We ran r2SCAN+rVV10 on InMe3 adsorbed on bare 4H-SiC(11-20) (molecular adsorbate, areal density 0.93 nm⁻²) (remark: partly dissociated, with a bond stretched by over 18%; at best metastable, as a reacted form is lower in r2SCAN+rVV10) and found that its shortest bond from adsorbate In to surface C is 2.10 Å, its shortest bond from adsorbate C to surface Si is 1.91 Å, its largest change in In-C bond length on adsorption is 0.520 Å and its largest change in C-H bond length on adsorption is 0.013 Å.